Q: What does rev-vdW-DF2 give for Rh(cod)Cp adsorbed on Rh(111) precovered with 5.1 O per nm² (1.57 nm² cell, cod: 1,5-cyclooctadiene) (remark: this method missed its lab check on clean surfaces)?
A: The formation energy (against Rh(cod)Cp(g)) is -1.46 eV and the E_ads − E_ads(clean surface), positive if weaker is 0.08 eV.

Task: estimate the DD-PBE0 result for a water molecule taken up intact or as two OH groups by an amorphous oxide of indium, gallium and zinc in the atomic ratio 4:1:1 (at a site beside a void where it rests at charge 0 as two hydroxyls, with O bonded to Zn at 2.08 Å, In at 2.26 Å, In at 2.26 Å, and O bonded to In at 2.09 Å, In at 2.17 Å, Fermi level at the conduction band minimum, against water vapour) (remark: a learned potential made the glass; not checked against measurements, and a related check on crystals missed; without dispersion; one site in one model).
Answer: defect formation energy, q = 0 -0.83 eV

Task: estimate the HSE06 hybrid DFT result for interstitial O in amorphous In-Ga-Zn oxide (In:Ga:Zn = 2:3:1) (at a site where it rests at charge 0 as a peroxide ion, with O bonded to Ga at 2.11 Å, In at 2.20 Å, In at 2.54 Å, and O bonded to Ga at 2.16 Å, In at 2.17 Å, In at 2.48 Å, Fermi level at the conduction band minimum, against ½O2) (remark: a learned potential made the glass; not checked against measurements, and a related check on crystals missed; a single hole may be bound too weakly; one site in one model; includes a lasting rearrangement of the glass; a lower form of another sort isn't counted).
Answer: defect formation energy, q = -1 0.18 eV

Task: estimate the optB88-vdW//rev-vdW-DF2 result for atomic H adsorbed on Al-terminated θ-CuAl2(001) precovered with 10.9 O per nm² (1.46 nm² cell) (remark: the same calculation in rev-vdW-DF2 missed its lab check on clean surfaces; the surface itself rearranges; the layer has a lower arrangement that the search missed; may include a further rebuilding of the surface).
Answer: energy of formation from H2(g) -0.30 eV and E_ads − E_ads(clean surface), positive if weaker -0.16 eV

Task: estimate the optB88-vdW//rev-vdW-DF2 result for ScHI2 adsorbed on the Al/Sc-terminated Al3Sc(111) surface (remark: the same calculation in rev-vdW-DF2 missed its lab check).
Answer: formation energy (reference species: Sc(s), HI(g), H2(g)) -5.59 eV

Task: estimate the optB88-vdW//rev-vdW-DF2 result for (CH3)3CN/MoSi2(10-11) (hexagonal phase, Si termination) (remark: the same calculation in rev-vdW-DF2 missed its lab check).
Answer: formation energy referenced to gas-phase CH4, NH3 and H2 1.57 eV

Task: estimate the r2SCAN meta-GGA result for vacant O site near the boundary between non-crystalline HfO2 and non-crystalline In2O3 (6.5 Å into the amorphous In2O3 from interface 1, at a site bonded to 4 In, Fermi level at the VBM of amorphous In2O3, against O2 molecules) (remark: one site in one model; a charge may be bound only by the small cell; not checked against measurements).
Answer: formation energy (q = +1) 2.15 eV

Task: estimate the RPBE//rev-vdW-DF2 result for Ni(acac) adsorbed on Al/Ni-terminated NiAl(110) precovered with 12.8 Al per nm² (0.94 nm² cell, acac: acetylacetonate) (remark: the same calculation in rev-vdW-DF2 missed its lab check on clean surfaces; an adsorbed state may be short-lived).
Answer: E_f (vs. Ni(s), CH4(g), H2O(g), H2(g)) 4.96 eV

Q: What does r2SCAN+rVV10//rev-vdW-DF2 give for the CCHCHCH(C)O adsorbate on Ir(211) (remark: the same calculation in rev-vdW-DF2 missed its lab check)?
A: The formation energy referenced to gas-phase CH4, H2O and H2 is 5.25 eV.

Task: estimate the rev-vdW-DF2 result for the RuHOF3 adsorbate on Ru(0001) (remark: this method missed its lab check).
Answer: E_f (vs. Ru(s), HF(g), H2O(g), H2(g)) -0.09 eV

Q: What does r2SCAN+rVV10//rev-vdW-DF2 give for SiBrI2 adsorbed on Si-terminated C49-TiSi2(021) (axes a < c < b) (remark: the same calculation in rev-vdW-DF2 missed its lab check; the surface itself rearranges; an adsorbate has partly split; some starts fell apart, so it may be short-lived)?
A: The formation energy w.r.t. HBr(g) + SiH4(g) + HI(g) + H2(g) is -3.53 eV.

Task: estimate the HSE06 hybrid DFT result for H interstitial in amorphous In-Ga-Zn-O (In:Ga:Zn = 2:1:2) (mean over 3 sites with 2 In around the hydroxyl's O, Fermi level at the conduction band minimum, against ½H2) (remark: a learned potential made the glass; not checked against measurements).
Answer: defect formation energy, q = +1 -1.16 eV

Q: What does r2SCAN meta-GGA give for substitutional N at the O site in amorphous InGaZnO4 (at an O site originally bonded to Ga at 1.92 Å, Zn at 2.00 Å, Ga at 2.11 Å, In at 2.25 Å, Fermi level at the conduction band minimum, against ½N2 and ½O2) (remark: a learned potential made the glass; not checked against measurements, and a related check on crystals missed; one site in one model)?
A: The defect formation energy, q = +1 is 5.66 eV and the defect formation energy, q = -1 is 4.02 eV.

Task: estimate the rev-vdW-DF2 result for Si-terminated HfSi(210) (lattice constants b < c < a) with adsorbed SiHCl (remark: this method missed its lab check).
Answer: formation energy referenced to gas-phase SiH4, HCl and H2 -1.82 eV

Task: estimate the r2SCAN+rVV10//rev-vdW-DF2 result for SiF3* on the Si-terminated RhSi(011) surface (MnP structure type, axes b < a < c) (remark: the same calculation in rev-vdW-DF2 missed its lab check).
Answer: formation energy referenced to gas-phase HF, SiH4 and H2 -5.19 eV

Q: What does r2SCAN meta-GGA give for the Cl dopant at the O site of amorphous In-Ga-O with cation ratio In:Ga = 3:1 (at an O site originally bonded to Ga at 1.89 Å, Ga at 1.98 Å, In at 2.15 Å, In at 2.45 Å, Fermi level at the conduction band minimum, against ½Cl2 and ½O2) (remark: a learned potential made the glass; not checked against measurements; one site in one model; in a larger cell the conduction band may take its electrons; the ion has left its site, so it's more like an interstitial near a neutral vacancy; includes a lasting rearrangement of the glass)?
A: The defect formation energy, q = -1 is 5.33 eV.

Q: What does HSE06 (relaxed in HSE06) give for O interstitial in amorphous In-Ga-Zn-O (In:Ga:Zn = 1:1:4) (at a site where it rests at charge 0 as a peroxide ion, with O bonded to Zn at 1.94 Å, Zn at 1.94 Å, In at 2.54 Å, and O bonded to In at 2.12 Å, Zn at 2.21 Å, Fermi level at the conduction band minimum, against ½O2) (remark: a learned potential made the glass; not checked against measurements, and a related check on crystals missed; one site in one model)?
A: The defect formation energy, q = 0 is 0.81 eV and the defect formation energy, q = -2 is -1.18 eV.

Q: What does RPBE//rev-vdW-DF2 give for SiI2CH2CHCH2 adsorbed at the (011) face of PtSi with Si termination (axis convention b < a < c) (remark: the same calculation in rev-vdW-DF2 missed its lab check)?
A: The formation energy w.r.t. CH4(g) + SiH4(g) + HI(g) + H2(g) is 0.95 eV.

Q: What does HISS give for interstitial H near the a-HfO2/a-InGaZn4O7 interface (4.7 Å into the amorphous HfO2 from interface 1, bonded to 1 O at charge +1, bonded to 3 Hf at charge -1, Fermi level at the VBM of amorphous InGaZn4O7, against H2 molecules) (remark: one site in one model; not checked against measurements)?
A: The formation energy (q = +1) is -4.57 eV, the formation energy (q = 0) is 2.97 eV and the formation energy (q = -1) is 4.67 eV.

Task: estimate the HSE06 hybrid DFT result for an O2_i molecule in a-In-Ga-Zn-O at an In:Ga:Zn atomic ratio of 5:1:3 (at a site beside a void where it rests at charge -1 as a superoxide ion, with O bonded to In at 2.46 Å, and O bonded to Zn at 2.09 Å, Zn at 2.16 Å, Fermi level at the conduction band minimum, against O2 gas) (remark: a learned potential made the glass; not checked against measurements, and a related check on crystals missed; without dispersion; one site in one model).
Answer: defect formation energy, q = -1 0.49 eV and defect formation energy, q = -2 0.29 eV

Q: What does HSE06 hybrid DFT give for interstitial H in amorphous In-Ga oxide (In:Ga = 1:2) (mean over 7 sites with 2 Ga around the hydroxyl's O, Fermi level at the conduction band minimum, against ½H2) (remark: a learned potential made the glass; not checked against measurements)?
A: The defect formation energy, q = +1 is -0.63 eV.

Task: estimate the rev-vdW-DF2 result for SiI2N(C(CH3)(NCH3))(CH3) adsorbed on Sc/Si-terminated ScSi(010) (axes c < a < b) (remark: this method missed its lab check; the program warned about an electronic state; some starts fell apart, so it may be short-lived).
Answer: formation energy with respect to gaseous CH4, NH3, SiH4, HI and H2 0.14 eV

Task: estimate the optB88-vdW//rev-vdW-DF2 result for AlH/RuAl(100) (Al-terminated) (remark: the same calculation in rev-vdW-DF2 missed its lab check).
Answer: ΔE_f vs. Al(s) and H2(g) 0.13 eV

Q: What does r2SCAN+rVV10//rev-vdW-DF2 give for CH on Mo/N-terminated β-Mo2N(001) (remark: the same calculation in rev-vdW-DF2 missed its lab check)?
A: The ΔE_form (ref. CH4(g) and H2(g)) is 0.44 eV.

Q: What does HISS give for interstitial Cl in amorphous In2O3 (at a site where it rests at charge -1 as a chloride ion, with Cl bonded to In at 2.67 Å, In at 2.72 Å, In at 2.89 Å, In at 2.96 Å, Fermi level at the conduction band minimum, against ½Cl2) (remark: a learned potential made the glass; not checked against measurements; one site in one model)?
A: The defect formation energy, q = -1 is -0.09 eV.

Task: estimate the r2SCAN meta-GGA result for the +2 charge state of the peroxide created when holes self-trap in amorphous 1:3:2 In-Ga-Zn oxide (on atoms within a few Å of an O site at the top of the valence band, originally bonded to Zn at 1.90 Å, Zn at 1.91 Å, In at 2.06 Å, Fermi level at the conduction band minimum, against the perfect film) (remark: a learned potential made the glass; not checked against measurements, and a related check on crystals missed; one site in one model; the holes would rather be in the valence band).
Answer: defect formation energy, q = +2 3.95 eV

Task: estimate the r2SCAN+rVV10//rev-vdW-DF2 result for RuCl adsorbed at the Ru/Si-terminated (110) face of CsCl-type RuSi (remark: the same calculation in rev-vdW-DF2 missed its lab check).
Answer: formation energy (reference species: Ru(s), HCl(g), H2(g)) 0.16 eV

Task: estimate the RPBE//rev-vdW-DF2 result for SiI/NbSi2(10-12) (Si-terminated) (remark: the same calculation in rev-vdW-DF2 missed its lab check; a pose with a barely broken bond is lower; some starts fell apart, so it may be short-lived).
Answer: formation energy referenced to gas-phase SiH4, HI and H2 -1.21 eV

Task: estimate the r2SCAN meta-GGA result for N on O's site in amorphous In-Zn oxide (In:Zn = 2:1) (at an O site originally bonded to In at 2.05 Å, In at 2.11 Å, In at 2.13 Å, Fermi level at the conduction band minimum, against ½N2 and ½O2) (remark: a learned potential made the glass; not checked against measurements, and a related check on crystals missed; a single hole may be bound too weakly; one site in one model).
Answer: defect formation energy, q = 0 4.45 eV

Q: What does optB88-vdW//rev-vdW-DF2 give for the BHOH adsorbate on Mo(321) (remark: the same calculation in rev-vdW-DF2 missed its lab check)?
A: The formation energy referenced to gas-phase BH3, H2O and H2 is -3.15 eV.

Q: What does HISS give for interstitial O in amorphous In-Ga-Zn oxide (In:Ga:Zn = 1:3:6) (at a site where it rests at charge 0 as a peroxide ion, with O bonded to Ga at 1.93 Å, Ga at 1.95 Å, and O bonded to Zn at 1.97 Å, Zn at 2.05 Å, Fermi level at the conduction band minimum, against ½O2) (remark: a learned potential made the glass; not checked against measurements, and a related check on crystals missed; one site in one model)?
A: The defect formation energy, q = 0 is 0.99 eV and the defect formation energy, q = -2 is -2.32 eV.

Task: estimate the HISS result for F on O's site in amorphous In-Zn oxide (In:Zn = 1:1) (at an O site originally bonded to Zn at 1.96 Å, In at 2.09 Å, In at 2.14 Å, Zn at 2.22 Å, Fermi level at the conduction band minimum, against ½F2 and ½O2) (remark: a learned potential made the glass; not checked against measurements; one site in one model; includes a lasting rearrangement of the glass).
Answer: defect formation energy, q = -1 0.96 eV